Relaxed structures from a DFT study of interstitial K in Al7BN8 (Cm)

They can include metastable forms and reference structures, such as a clean host or a free molecule. Learned potentials proposed many of the starting structures, and made any amorphous part.

A periodic cell (Al42B6KN48, charge +1), relaxed in HSE06 with forces of up to 0.16 eV/Å left:
97
Lattice="9.7657 0 0.0055 4.8829 -9.1373 0.0027 -0.0177 0 -10.5579" pbc="T T T"
Al 9.802 -9.107 -10.492
Al 4.921 -6.156 -10.496
N 12.814 -6.053 -10.524
N 3.046 -0.074 -10.528
N 7.646 -3.064 -10.41
Al 9.485 -3.064 -10.398
Al 4.903 -3.062 -10.332
N 3.192 -3.061 -9.776
N 5.45 -7.703 -9.633
Al 7.332 -7.678 -9.646
N 10.333 -7.56 -9.63
Al 12.216 -7.584 -9.644
N 5.461 -4.671 -9.597
Al 7.28 -4.64 -9.583
N 10.297 -4.559 -9.633
N 10.294 -1.566 -9.633
N 5.459 -1.453 -9.595
Al 7.278 -1.488 -9.585
Al 12.217 -4.659 -9.42
Al 2.448 -1.465 -9.423
Al 4.918 -7.638 -7.853
Al 9.801 -7.624 -7.85
N 7.887 -7.744 -7.807
N 12.77 -7.518 -7.804
Al 4.888 -4.628 -7.839
Al 9.793 -4.576 -7.825
N 7.885 -4.462 -7.772
N 7.881 -1.664 -7.773
Al 4.887 -1.498 -7.835
Al 9.79 -1.548 -7.825
N 2.982 -4.833 -7.643
N 2.981 -1.289 -7.642
N 5.665 -3.062 -7.053
N 10.397 -9.125 -6.985
Al 12.234 -9.134 -6.977
N 5.513 -6.136 -6.988
Al 7.349 -6.128 -6.98
N 10.555 -6.111 -6.993
Al 2.485 -3.062 -7.023
B 7.302 -3.063 -7.035
N 10.409 -3.061 -6.989
N 0.789 -0.013 -7
B 7.307 -9.135 -6.946
B 12.19 -6.123 -6.943
N 7.82 -9.11 -5.358
N 12.704 -6.151 -5.358
N 7.871 -3.062 -5.429
Al 9.718 -9.125 -5.288
N 12.909 -9.13 -5.262
Al 4.836 -6.137 -5.291
N 8.027 -6.129 -5.265
N 3.097 -3.063 -5.284
Al 4.976 -3.062 -5.306
Al 9.766 -3.062 -5.271
Al 0.13 -0.007 -5.255
Al 9.896 -6.118 -5.247
N 5.508 -4.619 -4.47
Al 7.344 -4.624 -4.501
N 5.509 -1.505 -4.471
Al 7.344 -1.499 -4.5
Al 2.49 -4.568 -4.419
Al 2.489 -1.557 -4.421
N 10.359 -7.662 -4.324
Al 12.238 -7.682 -4.337
N 5.477 -7.6 -4.326
Al 7.356 -7.577 -4.34
N 10.351 -4.558 -4.311
N 10.35 -1.565 -4.31
N 3.357 -4.454 -2.687
N 3.356 -1.669 -2.691
Al 4.939 -7.722 -2.563
Al 9.823 -7.539 -2.561
Al 5.377 -4.766 -2.647
N 7.591 -4.813 -2.575
Al 9.535 -4.645 -2.635
Al 9.533 -1.482 -2.634
Al 5.373 -1.358 -2.648
N 7.591 -1.306 -2.576
N 12.792 -7.732 -2.485
N 7.909 -7.529 -2.486
B 3.873 -3.062 -2.41
N 10.44 -5.98 -1.75
N 5.234 -3.061 -1.759
N 0.671 -0.146 -1.756
B 12.152 -9.024 -1.668
N 5.687 -6.274 -1.652
B 7.271 -6.24 -1.67
Al 12.319 -6.04 -1.728
Al 7.552 -3.06 -1.689
N 9.446 -3.065 -1.74
Al 2.549 -0.083 -1.731
N 10.565 -8.989 -1.648
K 1.899 -3.059 -1.205
N 12.745 -9.13 -0.138
N 7.865 -6.133 -0.14
Al 9.766 -6.071 -0.007
Al 9.764 -0.055 -0.007

A periodic cell (Al42B6KN48, net moment 1 μB), relaxed in HSE06 with forces of up to 0.11 eV/Å left:
97
Lattice="9.7657 0 0.0055 4.8829 -9.1373 0.0027 -0.0177 0 -10.5579" pbc="T T T"
Al 9.89 -9.099 -10.549
Al 14.587 -9.106 -10.536
Al 4.991 -6.062 -10.493
Al 9.731 -6.09 -10.516
N 12.883 -6.069 -10.513
Al 4.886 -3.02 -10.487
Al 9.864 -3.016 -10.499
N 7.969 -3 -10.401
Al 7.392 -1.33 -9.767
Al 12.191 -4.585 -9.655
Al 2.483 -1.457 -9.708
N 10.432 -1.468 -9.733
Al 7.337 -7.659 -9.632
N 5.459 -7.618 -9.613
N 10.373 -7.577 -9.611
Al 12.261 -7.573 -9.617
Al 7.384 -4.566 -9.55
N 10.319 -4.575 -9.628
N 5.496 -4.526 -9.552
N 5.497 -1.491 -9.594
N 8.277 -0.697 -8.296
Al 4.828 -7.622 -7.86
Al 4.715 -1.397 -7.884
Al 9.974 -1.341 -7.939
N 7.911 -7.795 -7.794
Al 9.822 -7.603 -7.84
N 12.732 -7.264 -7.756
N 2.837 -4.698 -7.815
Al 4.725 -4.604 -7.845
Al 9.962 -4.544 -7.792
N 2.865 -1.253 -7.841
N 8.052 -4.766 -7.667
K 7.142 -2.545 -7.281
B 7.289 -9.088 -7.028
N 5.734 -9.018 -6.954
Al 12.261 -8.892 -7.029
Al 7.233 -6.293 -7.026
N 5.444 -6.076 -6.988
N 10.578 -6.11 -6.978
B 12.152 -6.027 -7.037
Al 2.624 -2.973 -6.962
N 4.799 -3 -7.014
N 10.402 -2.915 -7.016
N 5.538 -0.003 -6.997
B 8.239 -4.515 -6.108
N 7.87 -9.091 -5.356
Al 4.816 -6.067 -5.254
N 12.71 -6.059 -5.342
N 7.957 -5.917 -5.301
Al 4.883 -0.009 -5.268
N 7.973 -0.033 -5.285
Al 4.984 -9.109 -5.247
Al 9.928 -6.035 -5.245
Al 9.897 -3.072 -5.23
Al 4.784 -3.036 -5.198
N 7.985 -3.293 -5.127
N 2.927 -3.015 -5.119
Al 7.368 -7.551 -4.352
N 10.331 -7.62 -4.361
Al 12.225 -7.638 -4.378
N 5.502 -1.535 -4.363
N 5.493 -7.547 -4.348
N 5.401 -4.565 -4.291
Al 2.467 -4.548 -4.268
Al 7.396 -1.551 -4.337
Al 2.425 -1.487 -4.298
N 10.325 -1.498 -4.315
N 10.396 -4.575 -4.246
Al 7.236 -4.626 -4.082
N 12.784 -7.706 -2.568
Al 4.943 -7.591 -2.568
Al 9.818 -7.573 -2.575
Al 4.951 -1.521 -2.567
N 7.901 -7.427 -2.518
Al 9.833 -4.569 -2.506
Al 4.895 -4.525 -2.49
N 3.029 -1.624 -2.481
Al 9.82 -1.484 -2.537
N 7.905 -1.401 -2.505
N 7.901 -4.708 -2.357
N 3.012 -4.413 -2.436
N 10.569 -9.108 -1.764
B 12.211 -9.065 -1.768
N 5.533 -9.093 -1.708
Al 7.37 -9.1 -1.701
N 5.691 -6.061 -1.692
N 10.412 -6.093 -1.669
Al 12.25 -6.092 -1.672
B 2.45 -3.034 -1.679
N 5.54 -3.017 -1.661
N 10.574 -3.024 -1.699
B 7.322 -6.062 -1.636
Al 7.375 -3.014 -1.604
N 12.717 -9.028 -0.301
N 7.845 -6.093 -0.064
N 3.004 -3.036 -0.096
N 8.04 -9.095 0.003

A periodic cell (Al42B6KN48, charge -1), relaxed in HSE06 with forces of up to 0.10 eV/Å left:
97
Lattice="9.7657 0 0.0055 4.8829 -9.1373 0.0027 -0.0177 0 -10.5579" pbc="T T T"
Al 14.587 -9.105 -10.544
Al 4.983 -6.061 -10.496
Al 9.731 -6.079 -10.495
N 12.875 -6.068 -10.508
Al 4.882 -3.021 -10.491
Al 9.864 -3.023 -10.479
N 7.967 -3.002 -10.409
Al 7.392 -1.336 -9.768
Al 2.485 -1.454 -9.703
N 10.434 -1.459 -9.739
Al 7.34 -7.654 -9.628
N 5.461 -7.618 -9.618
N 10.371 -7.583 -9.611
Al 12.26 -7.575 -9.615
N 10.313 -4.572 -9.59
Al 12.178 -4.585 -9.633
N 5.488 -4.526 -9.566
N 5.497 -1.49 -9.603
Al 7.38 -4.573 -9.549
N 8.275 -0.709 -8.297
Al 4.842 -7.618 -7.86
Al 4.731 -1.397 -7.884
Al 9.983 -1.331 -7.944
N 7.909 -7.788 -7.787
Al 9.824 -7.601 -7.837
N 12.753 -7.274 -7.765
N 2.864 -4.7 -7.811
Al 4.741 -4.6 -7.845
N 2.887 -1.244 -7.846
N 8.013 -4.784 -7.725
Al 9.91 -4.541 -7.702
K 7.17 -2.562 -7.264
B 7.296 -9.084 -7.024
N 5.738 -9.012 -6.956
Al 12.267 -8.895 -7.03
Al 7.229 -6.273 -7.016
N 5.44 -6.076 -6.988
N 10.615 -6.139 -7
B 12.165 -6.036 -7.048
Al 2.626 -2.969 -6.967
N 4.827 -2.996 -7.018
N 10.446 -2.874 -7.04
N 5.544 -0.003 -6.996
B 8.362 -4.529 -6.107
N 7.865 -9.1 -5.359
Al 9.763 -9.125 -5.263
Al 4.822 -6.076 -5.252
N 12.725 -6.06 -5.341
N 7.912 -5.952 -5.279
Al 9.889 -5.946 -5.291
Al 9.855 -3.153 -5.274
N 7.966 -0.028 -5.282
Al 4.979 -9.13 -5.248
Al 4.8 -3.031 -5.2
N 7.949 -3.261 -5.084
N 2.95 -3.02 -5.124
Al 7.366 -7.553 -4.358
N 10.315 -7.582 -4.379
Al 12.205 -7.623 -4.388
N 5.494 -1.517 -4.361
N 5.487 -7.566 -4.347
N 5.389 -4.569 -4.287
Al 2.484 -4.548 -4.263
Al 7.394 -1.555 -4.334
Al 2.412 -1.504 -4.31
N 10.315 -1.53 -4.332
N 10.434 -4.576 -4.195
Al 7.229 -4.627 -4.102
N 12.773 -7.702 -2.569
Al 4.932 -7.596 -2.575
Al 9.814 -7.558 -2.589
Al 4.943 -1.515 -2.573
Al 9.82 -1.496 -2.552
N 7.896 -7.433 -2.516
Al 9.83 -4.569 -2.493
Al 4.897 -4.526 -2.49
N 3.02 -1.626 -2.481
N 7.902 -1.39 -2.499
N 7.892 -4.714 -2.362
N 3.02 -4.411 -2.422
N 10.563 -9.101 -1.771
B 12.209 -9.065 -1.77
N 5.527 -9.098 -1.717
Al 7.365 -9.1 -1.703
N 5.686 -6.068 -1.694
Al 12.244 -6.087 -1.667
B 2.445 -3.035 -1.672
N 5.537 -3.012 -1.665
N 10.57 -3.024 -1.681
B 7.322 -6.066 -1.638
N 10.406 -6.093 -1.65
Al 7.374 -3.015 -1.612
N 12.714 -9.027 -0.3
N 7.843 -6.095 -0.07
N 3.002 -3.035 -0.088
N 8.038 -9.093 0.001
Al 9.905 -9.095 0.002

A periodic cell (Al42B6KN48, charge -2, net moment 1 μB), relaxed in HSE06 with forces of up to 0.20 eV/Å left:
97
Lattice="9.7657 0 0.0055 4.8829 -9.1373 0.0027 -0.0177 0 -10.5579" pbc="T T T"
Al 4.918 -9.1 -10.553
Al 4.918 -3.071 -10.552
N 8.014 -9.118 -10.535
Al 9.899 -9.131 -10.521
N 12.838 -6.086 -10.48
N 8.013 -3.054 -10.535
Al 9.899 -3.041 -10.521
Al 9.826 -6.086 -10.446
Al 4.953 -6.085 -10.245
N 8.05 -6.085 -10.038
Al 2.525 -1.505 -9.666
N 5.528 -1.546 -9.654
Al 7.408 -1.529 -9.664
N 10.41 -1.488 -9.651
N 10.443 -7.632 -9.597
Al 12.291 -7.608 -9.606
Al 2.524 -4.563 -9.611
N 10.442 -4.54 -9.598
N 5.523 -7.667 -9.513
Al 7.415 -7.674 -9.498
N 5.522 -4.504 -9.512
Al 7.414 -4.498 -9.497
Al 4.994 -1.498 -7.888
Al 9.877 -1.536 -7.885
Al 9.869 -7.629 -7.84
N 12.85 -7.468 -7.755
N 3.083 -4.703 -7.761
Al 9.869 -4.542 -7.84
N 7.967 -1.613 -7.84
N 3.084 -1.421 -7.842
N 7.957 -7.82 -7.691
Al 4.999 -7.612 -7.745
Al 4.998 -4.559 -7.745
N 7.958 -4.352 -7.691
Al 7.43 -6.086 -6.961
N 10.626 -6.085 -7.021
B 12.286 -6.085 -6.975
Al 2.546 -3.034 -6.987
N 5.753 -2.982 -7.025
B 7.411 -2.983 -6.996
N 10.478 -3.027 -6.995
N 0.87 -0.051 -7.028
B 2.529 -0.051 -6.999
N 5.596 -0.006 -6.998
Al 7.429 0.001 -6.984
N 5.591 -6.085 -6.902
N 7.921 -2.928 -5.507
N 3.039 -0.106 -5.51
N 12.831 -6.085 -5.397
Al 9.797 -9.127 -5.279
Al 9.929 -6.086 -5.27
N 3.196 -3.029 -5.266
Al 5.071 -2.953 -5.303
Al 9.797 -3.044 -5.279
Al 0.188 -0.081 -5.305
N 8.08 -0.005 -5.263
N 8.046 -6.085 -5.209
Al 4.969 -6.086 -5.098
Al 7.471 -7.733 -4.476
Al 7.469 -4.439 -4.476
N 5.613 -7.731 -4.424
N 10.473 -7.621 -4.442
Al 12.299 -7.64 -4.414
N 10.472 -4.551 -4.442
Al 2.533 -4.53 -4.419
N 5.611 -4.44 -4.425
Al 2.547 -1.558 -4.34
N 10.423 -1.581 -4.328
N 5.541 -1.452 -4.332
Al 7.43 -1.477 -4.336
N 8.237 -8.157 -2.894
N 4.59 -6.085 -2.861
N 8.235 -4.015 -2.894
Al 4.78 -7.902 -2.741
Al 4.779 -4.269 -2.742
Al 9.98 -7.696 -2.641
Al 9.978 -4.477 -2.642
Al 9.834 -1.578 -2.559
Al 4.95 -1.457 -2.563
N 12.656 -7.855 -2.528
N 2.89 -4.315 -2.532
N 3.057 -1.767 -2.49
N 7.942 -1.266 -2.485
K 7.463 -6.085 -1.857
N 10.372 -6.086 -1.719
Al 12.328 -6.085 -1.731
B 2.446 -3.033 -1.746
N 5.582 -2.988 -1.725
N 10.637 -3.01 -1.673
Al 7.431 -2.907 -1.739
Al 2.549 -0.127 -1.742
N 0.7 -0.046 -1.728
N 5.756 -0.027 -1.677
B 7.33 -0.002 -1.742
B 5.067 -6.086 -1.624
N 12.816 -9.119 -0.089
N 3.049 -3.051 -0.093

A periodic cell (Al42B6KN48, charge -3), relaxed in HSE06 with forces of up to 0.11 eV/Å left:
97
Lattice="9.7657 0 0.0055 4.8829 -9.1373 0.0027 -0.0177 0 -10.5579" pbc="T T T"
Al 9.725 -6.081 -10.494
N 12.857 -6.078 -10.49
Al 4.966 -6.045 -10.497
Al 4.87 -3.018 -10.494
Al 9.845 -3.038 -10.474
N 7.95 -2.995 -10.394
Al 2.479 -1.451 -9.779
N 10.42 -1.462 -9.76
Al 7.39 -1.332 -9.761
Al 7.342 -7.649 -9.701
N 5.455 -7.611 -9.641
N 10.377 -7.592 -9.615
Al 12.264 -7.591 -9.609
N 10.303 -4.579 -9.567
Al 12.166 -4.6 -9.6
N 5.476 -4.518 -9.55
N 5.494 -1.485 -9.607
Al 7.37 -4.558 -9.517
N 8.255 -0.731 -8.281
Al 9.981 -1.327 -7.964
N 7.907 -7.762 -7.879
Al 4.854 -7.603 -7.874
Al 4.715 -1.383 -7.895
N 2.877 -1.254 -7.935
Al 9.817 -7.606 -7.843
N 12.761 -7.278 -7.759
N 2.86 -4.702 -7.781
Al 4.734 -4.593 -7.831
N 8.001 -4.767 -7.701
Al 9.9 -4.539 -7.675
K 7.147 -2.552 -7.216
B 7.311 -9.075 -7.088
N 5.722 -9.004 -7.001
Al 12.266 -8.896 -7.018
Al 7.251 -6.294 -6.994
N 5.453 -6.07 -6.988
N 10.615 -6.146 -6.994
B 12.171 -6.038 -7.026
N 4.803 -2.982 -7.012
Al 2.63 -2.934 -6.954
N 10.448 -2.862 -7.041
N 5.543 -0.001 -6.99
B 8.372 -4.524 -6.088
N 7.847 -9.097 -5.62
Al 5.011 -9.133 -5.26
N 12.74 -6.055 -5.34
N 7.929 -5.968 -5.271
Al 9.88 -5.953 -5.28
Al 9.883 -3.138 -5.259
N 7.981 -0.03 -5.278
Al 9.71 -9.125 -5.239
Al 4.848 -6.086 -5.243
Al 4.782 -3.023 -5.187
N 7.969 -3.27 -5.064
N 2.937 -2.968 -5.093
N 5.511 -7.575 -4.352
N 10.329 -7.574 -4.383
Al 12.212 -7.624 -4.378
N 5.508 -1.527 -4.367
N 5.395 -4.566 -4.288
Al 2.49 -4.525 -4.251
Al 7.405 -1.558 -4.317
N 10.341 -1.525 -4.335
Al 7.425 -7.765 -4.244
N 10.44 -4.579 -4.189
Al 2.482 -1.368 -4.225
Al 7.242 -4.663 -4.093
N 12.795 -7.715 -2.564
Al 4.97 -7.587 -2.577
Al 9.735 -7.6 -2.6
Al 4.855 -1.476 -2.589
Al 9.862 -1.508 -2.553
Al 9.816 -4.589 -2.487
Al 4.888 -4.508 -2.486
N 7.926 -1.378 -2.49
N 7.851 -7.217 -2.409
N 3.017 -4.486 -2.414
N 2.971 -1.851 -2.365
N 7.886 -4.638 -2.347
Al 7.437 -9.108 -1.916
N 10.594 -9.106 -1.763
B 12.225 -9.072 -1.771
N 5.56 -9.098 -1.738
N 10.395 -6.123 -1.651
Al 12.233 -6.128 -1.663
N 5.659 -6.027 -1.678
N 10.542 -3.07 -1.659
N 5.523 -2.983 -1.667
B 7.33 -5.997 -1.62
B 2.448 -3.104 -1.645
Al 7.361 -2.976 -1.609
N 12.737 -9.03 -0.295
N 8.032 -9.09 -0.095
Al 4.867 -9.102 -0.033
Al 9.892 -9.096 -0.018
N 7.84 -6.043 -0.037
N 2.994 -3.089 -0.042

A periodic cell (Al42B6KN48, charge +1), relaxed in DD-RSH-CAM with forces of up to 0.14 eV/Å left:
97
Lattice="9.7657 0 0.0055 4.8829 -9.1373 0.0027 -0.0177 0 -10.5579" pbc="T T T"
Al 9.807 -9.111 -10.495
Al 4.925 -6.152 -10.498
N 12.815 -6.054 -10.523
N 3.048 -0.072 -10.528
N 7.653 -3.062 -10.408
Al 9.488 -3.063 -10.399
Al 4.893 -3.062 -10.326
N 3.187 -3.062 -9.77
N 5.45 -7.698 -9.634
Al 7.331 -7.678 -9.645
N 10.332 -7.564 -9.632
Al 12.214 -7.584 -9.643
N 5.461 -4.668 -9.594
Al 7.276 -4.635 -9.585
N 10.296 -4.559 -9.633
N 10.295 -1.565 -9.633
N 5.461 -1.456 -9.594
Al 7.276 -1.489 -9.584
Al 12.219 -4.658 -9.418
Al 2.453 -1.466 -9.423
Al 4.919 -7.639 -7.854
Al 9.802 -7.623 -7.851
N 7.888 -7.742 -7.807
N 12.772 -7.52 -7.806
Al 4.888 -4.628 -7.835
Al 9.791 -4.577 -7.826
N 7.883 -4.462 -7.775
N 7.882 -1.661 -7.774
Al 4.888 -1.496 -7.835
Al 9.79 -1.548 -7.826
N 2.98 -4.832 -7.645
N 2.981 -1.293 -7.645
N 5.664 -3.062 -7.051
N 10.397 -9.123 -6.986
Al 12.231 -9.132 -6.978
N 5.515 -6.138 -6.99
Al 7.349 -6.129 -6.98
N 10.554 -6.11 -6.991
Al 2.484 -3.062 -7.017
B 7.302 -3.062 -7.034
N 10.408 -3.062 -6.992
N 0.788 -0.014 -6.997
B 12.19 -6.12 -6.943
B 2.425 -0.004 -6.95
N 7.823 -9.112 -5.359
N 12.706 -6.149 -5.357
N 7.87 -3.061 -5.426
Al 9.719 -9.127 -5.29
N 12.904 -9.13 -5.262
Al 4.837 -6.134 -5.293
N 8.021 -6.131 -5.264
N 3.096 -3.062 -5.281
Al 4.977 -3.063 -5.304
Al 9.764 -3.062 -5.274
Al 0.126 -0.005 -5.253
Al 9.891 -6.119 -5.248
N 5.512 -4.619 -4.469
Al 7.343 -4.624 -4.501
N 5.513 -1.505 -4.47
Al 7.343 -1.498 -4.501
Al 2.491 -4.569 -4.42
Al 2.49 -1.555 -4.42
N 10.357 -7.662 -4.324
Al 12.236 -7.679 -4.34
N 5.474 -7.599 -4.328
Al 7.353 -7.582 -4.342
N 10.347 -4.559 -4.314
N 10.347 -1.565 -4.315
N 3.355 -4.452 -2.691
N 3.355 -1.674 -2.694
Al 4.942 -7.721 -2.563
Al 9.825 -7.542 -2.559
Al 5.373 -4.761 -2.648
N 7.595 -4.81 -2.577
Al 9.538 -4.643 -2.634
Al 9.539 -1.48 -2.634
Al 5.37 -1.365 -2.648
N 7.597 -1.312 -2.576
N 12.793 -7.73 -2.487
N 7.911 -7.529 -2.489
B 3.871 -3.062 -2.411
N 5.225 -3.062 -1.76
N 0.669 -0.143 -1.75
N 10.569 -8.996 -1.654
B 12.154 -9.026 -1.67
N 5.688 -6.269 -1.657
B 7.271 -6.238 -1.672
N 10.435 -5.981 -1.746
Al 12.313 -6.045 -1.725
Al 7.575 -3.062 -1.686
N 9.453 -3.062 -1.742
Al 2.547 -0.078 -1.73
K 1.909 -3.06 -1.201
N 12.745 -9.129 -0.138
N 7.862 -6.133 -0.139
Al 9.762 -6.073 -0.002
Al 9.762 -0.052 -0.002

A periodic cell (Al42B6KN48, net moment 1 μB), relaxed in DD-RSH-CAM with forces of up to 0.18 eV/Å left:
97
Lattice="9.7657 0 0.0055 4.8829 -9.1373 0.0027 -0.0177 0 -10.5579" pbc="T T T"
Al 9.885 -9.099 -10.547
Al 14.589 -9.106 -10.537
Al 4.988 -6.062 -10.493
Al 9.731 -6.087 -10.517
N 12.88 -6.068 -10.514
Al 4.886 -3.018 -10.489
Al 9.864 -3.015 -10.499
N 7.969 -2.999 -10.403
Al 7.393 -1.329 -9.763
Al 12.19 -4.585 -9.654
Al 2.478 -1.455 -9.707
N 10.431 -1.468 -9.731
Al 7.334 -7.657 -9.635
N 5.457 -7.617 -9.614
N 10.369 -7.577 -9.612
Al 12.256 -7.569 -9.62
Al 7.379 -4.564 -9.555
N 10.321 -4.574 -9.628
N 5.492 -4.525 -9.553
N 5.495 -1.49 -9.594
N 8.273 -0.706 -8.29
Al 4.831 -7.62 -7.86
Al 4.712 -1.398 -7.882
Al 9.971 -1.342 -7.939
N 7.908 -7.792 -7.796
Al 9.821 -7.604 -7.841
N 12.733 -7.271 -7.758
N 2.84 -4.7 -7.816
Al 4.724 -4.603 -7.843
Al 9.964 -4.547 -7.792
N 2.866 -1.254 -7.841
N 8.057 -4.771 -7.665
K 7.136 -2.553 -7.277
B 7.286 -9.088 -7.032
N 5.731 -9.02 -6.957
Al 12.263 -8.896 -7.031
Al 7.236 -6.291 -7.026
N 5.446 -6.075 -6.988
N 10.581 -6.111 -6.979
B 12.154 -6.033 -7.041
Al 2.625 -2.975 -6.961
N 4.79 -3.001 -7.014
N 10.404 -2.918 -7.016
N 5.537 -0.002 -6.998
B 8.243 -4.515 -6.108
N 7.872 -9.09 -5.354
Al 4.819 -6.066 -5.254
N 12.715 -6.06 -5.339
N 7.958 -5.916 -5.303
Al 4.884 -0.006 -5.269
N 7.975 -0.031 -5.285
Al 4.986 -9.111 -5.248
Al 9.932 -6.035 -5.246
Al 9.899 -3.074 -5.23
Al 4.781 -3.035 -5.199
N 7.991 -3.296 -5.125
N 2.929 -3.014 -5.118
Al 7.366 -7.553 -4.351
N 10.333 -7.618 -4.36
Al 12.226 -7.637 -4.376
N 5.5 -1.534 -4.364
N 5.493 -7.549 -4.348
N 5.403 -4.563 -4.292
Al 2.468 -4.546 -4.269
Al 2.426 -1.489 -4.298
Al 7.393 -1.546 -4.335
N 10.328 -1.499 -4.316
N 10.401 -4.576 -4.247
Al 7.239 -4.625 -4.085
N 12.784 -7.704 -2.565
Al 4.944 -7.592 -2.568
Al 9.819 -7.572 -2.574
Al 4.952 -1.52 -2.566
N 7.902 -7.429 -2.519
Al 9.835 -4.569 -2.509
Al 4.896 -4.524 -2.492
N 3.03 -1.621 -2.482
Al 9.821 -1.484 -2.539
N 7.906 -1.402 -2.506
N 7.9 -4.707 -2.361
N 3.014 -4.414 -2.438
N 10.567 -9.107 -1.761
B 12.21 -9.063 -1.76
N 5.533 -9.094 -1.709
Al 7.368 -9.1 -1.699
N 5.689 -6.061 -1.691
N 10.412 -6.092 -1.669
Al 12.249 -6.089 -1.671
B 2.449 -3.034 -1.678
N 5.54 -3.017 -1.661
N 10.572 -3.025 -1.698
B 7.321 -6.06 -1.636
Al 7.374 -3.014 -1.604
N 12.718 -9.029 -0.295
N 7.846 -6.091 -0.063
N 3.004 -3.034 -0.093
N 8.035 -9.094 0.004

A periodic cell (Al42B6KN48, charge -1), relaxed in DD-RSH-CAM with forces of up to 0.20 eV/Å left:
97
Lattice="9.7657 0 0.0055 4.8829 -9.1373 0.0027 -0.0177 0 -10.5579" pbc="T T T"
Al 14.589 -9.105 -10.545
Al 4.981 -6.061 -10.496
Al 9.732 -6.077 -10.497
N 12.873 -6.066 -10.508
Al 4.882 -3.019 -10.492
Al 9.864 -3.022 -10.479
N 7.967 -3.001 -10.41
Al 7.392 -1.336 -9.765
Al 2.48 -1.452 -9.703
N 10.432 -1.459 -9.737
Al 7.338 -7.652 -9.631
N 5.459 -7.616 -9.619
N 10.368 -7.582 -9.612
Al 12.255 -7.57 -9.619
Al 7.377 -4.571 -9.552
N 10.315 -4.572 -9.592
Al 12.177 -4.585 -9.633
N 5.485 -4.526 -9.566
N 5.494 -1.489 -9.603
N 8.272 -0.719 -8.292
Al 4.844 -7.615 -7.86
Al 4.728 -1.398 -7.882
Al 9.98 -1.333 -7.944
N 7.906 -7.785 -7.789
Al 9.824 -7.602 -7.838
N 12.754 -7.28 -7.767
N 2.866 -4.703 -7.812
Al 4.738 -4.599 -7.844
N 2.887 -1.246 -7.847
N 8.018 -4.79 -7.725
Al 9.912 -4.544 -7.703
K 7.163 -2.571 -7.26
B 12.166 -6.042 -7.054
B 7.294 -9.083 -7.028
N 5.735 -9.014 -6.959
Al 12.268 -8.898 -7.032
Al 7.231 -6.271 -7.016
N 5.442 -6.076 -6.987
N 10.616 -6.14 -7.001
Al 2.626 -2.971 -6.965
N 4.817 -2.997 -7.018
N 10.447 -2.877 -7.041
N 5.543 -0.002 -6.997
B 8.365 -4.529 -6.108
N 7.867 -9.099 -5.358
Al 9.764 -9.123 -5.264
Al 4.824 -6.075 -5.252
N 12.728 -6.061 -5.338
N 7.913 -5.95 -5.281
Al 9.893 -5.946 -5.292
Al 9.858 -3.153 -5.273
N 7.968 -0.027 -5.283
Al 4.981 -9.13 -5.248
Al 4.795 -3.03 -5.201
N 7.956 -3.263 -5.08
N 2.95 -3.02 -5.123
Al 7.364 -7.554 -4.357
N 10.318 -7.582 -4.378
Al 12.207 -7.623 -4.386
N 5.492 -1.517 -4.362
N 5.486 -7.566 -4.347
N 5.392 -4.567 -4.288
Al 2.484 -4.547 -4.264
Al 7.393 -1.552 -4.332
Al 2.412 -1.505 -4.31
N 10.319 -1.529 -4.332
N 10.437 -4.576 -4.196
Al 7.231 -4.625 -4.106
N 12.774 -7.7 -2.566
Al 4.934 -7.597 -2.575
Al 9.816 -7.557 -2.588
Al 4.945 -1.515 -2.572
Al 9.821 -1.495 -2.554
N 7.897 -7.436 -2.518
Al 9.833 -4.57 -2.496
Al 4.899 -4.524 -2.492
N 3.022 -1.623 -2.482
N 7.903 -1.392 -2.499
N 7.892 -4.712 -2.366
N 3.022 -4.412 -2.424
N 10.561 -9.1 -1.767
B 12.209 -9.064 -1.763
N 5.527 -9.098 -1.717
Al 7.364 -9.1 -1.702
N 5.684 -6.067 -1.693
N 10.407 -6.092 -1.652
Al 12.243 -6.085 -1.666
B 2.445 -3.036 -1.671
N 5.537 -3.012 -1.665
N 10.569 -3.025 -1.681
B 7.321 -6.064 -1.639
Al 7.373 -3.015 -1.612
N 12.716 -9.029 -0.294
N 7.845 -6.093 -0.07
N 3.002 -3.033 -0.085
N 8.033 -9.092 0.003
Al 9.9 -9.095 0.005
